DFT results

formula, space group, method, density [g/cm³], energy above competing phases [meV/atom], cohesive energy [eV/atom]
barium molybdenum sulfide Ba4Mo9S22, Cm, r2SCAN+rVV10, 4.72, 97, 4.96